At the r2SCAN level, a La substitutional on Rh (La_{Rh}) in orthorhombic RhSi (Pnma, No. 62) shows a net Bader charge of lanthanum of 1.39 e, a La magnetic moment of 0 Bohr magnetons, a defect relaxation volume of 21.1 Å³, a closest La-Rh contact of 2.64 angstrom and a closest La-Si contact of 2.87 angstrom.